First-principles data

Task: estimate the HSE06 (relaxed in HSE06) + transition-state theory with r²SCAN prefactors result for interstitial Cl in a-InGaZnO₄ at a reduced density of 5.53 g/cm³ (averaged over sites) (remark: a learned potential made the glass; not checked against measurements; a lower hop is often missed; one hop doesn't show how mobile it is).
Answer: log10 of the lowest-barrier hop's rate per second (charge -1, Cl moves to another place, at 100 °C) -0.2, log10 of the lowest-barrier hop's rate per second (charge -1, Cl moves to another place, at 250 °C) 3.7 and log10 of the lowest-barrier hop's rate per second (charge -1, Cl moves to another place, at 400 °C) 5.8

Task: estimate the HSE06 (relaxed in HSE06) + transition-state theory with r²SCAN prefactors result for interstitial O in non-crystalline Ga-Zn oxide of metal ratio Ga:Zn = 1:1 (averaged over sites) (remark: a learned potential made the glass; not checked against measurements; it may sooner change its charge at most sites; a lower hop is often missed).
Answer: log10 of the lowest-barrier hop's rate per second (charge 0, the O-O bond passes to another pair of O, at 100 °C) -5.7, log10 of the lowest-barrier hop's rate per second (charge 0, the O-O bond passes to another pair of O, at 250 °C) -0.3 and log10 of the lowest-barrier hop's rate per second (charge 0, the O-O bond passes to another pair of O, at 400 °C) 2.7